{"compound": "GaN (gallium nitride)", "system": "B_Ga, neutral point defects, number density 1·10²⁰ cm⁻³", "method": "r²SCAN + T-matrix and Boltzmann transport", "remark": "this method missed its lab check", "lattice thermal conductivity at 300 K (perpendicular to c) [W/(m K)]": 155, "lattice thermal conductivity at 300 K (along c) [W/(m K)]": 151}
{"compound": "3C-SiC", "space_group": "F-43m", "system": "P_C, charge state +1, free-carrier scattering neglected, defect concentration 1 × 10²⁰ cm⁻³", "method": "r²SCAN + T-matrix and Boltzmann transport", "remark": "this method missed its lab check on dopants that give free carriers; the defect's scattering is probably a little low; may not be converged in the phonon mesh", "lattice thermal conductivity at 300 K (with only the defect's force-constant change) [W/(m K)]": 384}
{"compound": "zinc-blende InP", "space_group": "F-43m", "system": "As on P's site, neutral, 1e20 defects/cm³", "method": "PBEsol (partly with r²SCAN force constants) + T-matrix and Boltzmann transport", "remark": "the same calculation in r2SCAN missed its lab check", "lattice thermal conductivity at 300 K (with only the defect's mass change) [W/(m K)]": 39.3, "lattice thermal conductivity at 300 K (with only the defect's force-constant change) [W/(m K)]": 47.5}
{"compound": "ZnO (zinc oxide)", "system": "Si_Zn, charge state +2, free-carrier scattering neglected, defect concentration 1 × 10²⁰ cm⁻³", "method": "PBEsol (partly with r²SCAN force constants) + T-matrix and Boltzmann transport", "remark": "the same calculation in r2SCAN missed its lab check on dopants that give free carriers; the defect's scattering is probably a little low", "lattice thermal conductivity at 300 K (perpendicular to c) [W/(m K)]": 32.7, "lattice thermal conductivity at 300 K (along c) [W/(m K)]": 35.1}
{"compound": "β-Si3N4", "system": "Ge_Si, charge state -2, off-site Ge (interstitial–vacancy-like), free-carrier scattering neglected, defect concentration 1×10²⁰ cm⁻³, directionally averaged", "method": "HSE06 (partly with r²SCAN force constants) + T-matrix and Boltzmann transport", "remark": "the same calculation in r2SCAN missed its lab check on dopants that give free carriers; the defect's scattering is probably a little low; may not be converged in the phonon mesh; this method makes the pure crystal's conductivity far too high", "lattice thermal conductivity at 300 K (free paths limited by boundaries to 20 nm) [W/(m K)]": 16.4, "lattice thermal conductivity at 300 K (free paths limited by boundaries to 100 nm) [W/(m K)]": 29.4, "lattice thermal conductivity at 300 K (free paths limited by boundaries to 1000 nm) [W/(m K)]": 48.7}
{"compound": "zincblende BN", "system": "P_i, charge state +3, free-carrier scattering neglected", "method": "r²SCAN + T-matrix and Boltzmann transport", "remark": "this method missed its lab check on dopants that give free carriers; the defect's scattering is probably a little low", "lattice thermal conductivity at 300 K (1e17 defects/cm³) [W/(m K)]": 811, "lattice thermal conductivity at 300 K (1e18 defects/cm³) [W/(m K)]": 783, "lattice thermal conductivity at 300 K (1e19 defects/cm³) [W/(m K)]": 610, "lattice thermal conductivity at 300 K (1e20 defects/cm³) [W/(m K)]": 289, "lattice thermal conductivity at 300 K (1e21 defects/cm³) [W/(m K)]": 104}
{"compound": "zincblende GeSi", "system": "Ca_Si, chemically ordered cell, net defect charge -2, Ca relaxes away from the substitutional site, carrier scattering of phonons omitted", "method": "PBEsol (partly with r²SCAN force constants) + T-matrix and Boltzmann transport", "remark": "the same calculation in r2SCAN missed its lab check on dopants that give free carriers; rough, as it's largely extrapolated to long waves; from a small supercell, whose images affect the defect strongly; the real, disordered material conducts heat much less well; rough, as an atom is too loosely held to be harmonic", "lattice thermal conductivity at 300 K (1e21 defects/cm³) [W/(m K)]": 10.1}
{"compound": "alpha-Ga2O3", "space_group": "R-3c", "system": "Zn_Ga, -1 charge state, excluding phonon scattering by free carriers, isotropic average", "method": "HSE06 (partly with r²SCAN force constants) + T-matrix and Boltzmann transport", "remark": "the same calculation in r2SCAN missed its lab check on dopants that give free carriers; the defect's scattering is probably a little low", "lattice thermal conductivity at 300 K (1e17 defects/cm³) [W/(m K)]": 14.7, "lattice thermal conductivity at 300 K (1e18 defects/cm³) [W/(m K)]": 14.7, "lattice thermal conductivity at 300 K (1e19 defects/cm³) [W/(m K)]": 14.7, "lattice thermal conductivity at 300 K (1e20 defects/cm³) [W/(m K)]": 14.4, "lattice thermal conductivity at 300 K (1e21 defects/cm³) [W/(m K)]": 12.3}
{"compound": "cubic BAs", "space_group": "F-43m", "system": "Fe_B, charge state +1, free-carrier scattering neglected, defect concentration 1 × 10²⁰ cm⁻³", "method": "PBEsol (partly with r²SCAN force constants) + T-matrix and Boltzmann transport", "remark": "the same calculation in r2SCAN missed its lab check on dopants that give free carriers; from a small supercell, whose images affect the defect strongly", "lattice thermal conductivity at 300 K (free paths limited by boundaries to 20 nm) [W/(m K)]": 18.3, "lattice thermal conductivity at 300 K (free paths limited by boundaries to 100 nm) [W/(m K)]": 48.6, "lattice thermal conductivity at 300 K (free paths limited by boundaries to 1000 nm) [W/(m K)]": 96.3}
{"compound": "ZnInGaO4 (zinc indium gallium oxide)", "space_group": "R3m", "system": "Ta_In, ordered structure, charge state +2, phonon-carrier scattering neglected, defect concentration 1×10²⁰ cm⁻³, directionally averaged", "method": "HSE06 (partly with r²SCAN force constants) + T-matrix and Boltzmann transport", "remark": "the same calculation in r2SCAN missed its lab check on dopants that give free carriers; the real, disordered material conducts heat much less well", "lattice thermal conductivity at 300 K (with only the defect's mass change) [W/(m K)]": 23.5}
{"compound": "GaP (gallium phosphide)", "system": "H_i, charge state -1, free-carrier scattering neglected, defect concentration 1 × 10²⁰ cm⁻³", "method": "PBEsol (partly with r²SCAN force constants) + T-matrix and Boltzmann transport", "remark": "the same calculation in r2SCAN missed its lab check on dopants that give free carriers; the defect's scattering is probably a little low; may not be converged in the phonon mesh", "lattice thermal conductivity at 300 K (free paths limited by boundaries to 20 nm) [W/(m K)]": 6.37, "lattice thermal conductivity at 300 K (free paths limited by boundaries to 100 nm) [W/(m K)]": 12.9, "lattice thermal conductivity at 300 K (free paths limited by boundaries to 1000 nm) [W/(m K)]": 22.0}
{"compound": "zinc-blende AlAs", "space_group": "F-43m", "system": "interstitial Ni, neutral", "method": "r²SCAN + T-matrix and Boltzmann transport", "remark": "this method missed its lab check", "lattice thermal conductivity at 300 K (1e17 defects/cm³) [W/(m K)]": 100, "lattice thermal conductivity at 300 K (1e18 defects/cm³) [W/(m K)]": 96.9, "lattice thermal conductivity at 300 K (1e19 defects/cm³) [W/(m K)]": 76.9, "lattice thermal conductivity at 300 K (1e20 defects/cm³) [W/(m K)]": 36.9, "lattice thermal conductivity at 300 K (1e21 defects/cm³) [W/(m K)]": 14.4}
{"compound": "wurtzite InN", "space_group": "P63mc", "system": "vacancy on N's site, charge +3, no free-carrier scattering, averaged over directions", "method": "r²SCAN + T-matrix and Boltzmann transport", "remark": "this method missed its lab check on dopants that give free carriers; the defect's scattering is probably a little low; a lower structure may have been missed; this charge state may not be the stable one", "lattice thermal conductivity at 300 K (1e17 defects/cm³) [W/(m K)]": 117, "lattice thermal conductivity at 300 K (1e18 defects/cm³) [W/(m K)]": 112, "lattice thermal conductivity at 300 K (1e19 defects/cm³) [W/(m K)]": 87.5, "lattice thermal conductivity at 300 K (1e20 defects/cm³) [W/(m K)]": 39.7, "lattice thermal conductivity at 300 K (1e21 defects/cm³) [W/(m K)]": 12.0}
{"compound": "Ge", "system": "C_Ge, charge-neutral", "method": "HSE06 (partly with r²SCAN force constants) + T-matrix and Boltzmann transport", "remark": "the same calculation in r2SCAN missed its lab check", "lattice thermal conductivity at 300 K (1e17 defects/cm³) [W/(m K)]": 66.5, "lattice thermal conductivity at 300 K (1e18 defects/cm³) [W/(m K)]": 66.2, "lattice thermal conductivity at 300 K (1e19 defects/cm³) [W/(m K)]": 63.8, "lattice thermal conductivity at 300 K (1e20 defects/cm³) [W/(m K)]": 51.4, "lattice thermal conductivity at 300 K (1e21 defects/cm³) [W/(m K)]": 28.3}
{"compound": "C", "space_group": "Fd-3m", "system": "Nb on C's site, charge -1, 2 unpaired electrons, no free-carrier scattering, 1e20 defects/cm³", "method": "PBEsol (partly with r²SCAN force constants) + T-matrix and Boltzmann transport", "remark": "the same calculation in r2SCAN missed its lab check on dopants that give free carriers; leaves out scattering by the defect's spin or reorientation; from a small supercell, whose images affect the defect strongly", "lattice thermal conductivity at 300 K (free paths limited by boundaries to 20 nm) [W/(m K)]": 61.8, "lattice thermal conductivity at 300 K (free paths limited by boundaries to 100 nm) [W/(m K)]": 161, "lattice thermal conductivity at 300 K (free paths limited by boundaries to 1000 nm) [W/(m K)]": 296}
{"compound": "monoclinic HfO2", "space_group": "P21/c", "system": "F on O's site, threefold O site, charge +1, no free-carrier scattering, 1e20 defects/cm³, averaged over directions", "method": "HSE06 (partly with r²SCAN force constants) + T-matrix and Boltzmann transport", "remark": "the same calculation in r2SCAN missed its lab check on dopants that give free carriers; the host's anharmonic force constants fit less well than usual", "lattice thermal conductivity at 300 K (with only the defect's mass change) [W/(m K)]": 13.0}